DFT results

CuInTe2 [C2/m]; DFT (PBE); average distance from the Te site to its 6 nearest neighbors 2.946 Å
trigonal AlBN$_{2}$ [P3m1, trigonal], -1% (0001) biaxial strain; DFT (PBEsol); (0001) out-of-plane strain 0.295 %